DFT results

With MACE-MPA-0+D3(BJ) (machine-learned potential), we obtain for a freestanding sheet of Hf₂Zr₂P₄I₃Cl a mixing energy relative to isostructural HfZrP₂Cl₂ and HfZrP₂I₂ sheets of 8.848 meV atom⁻¹.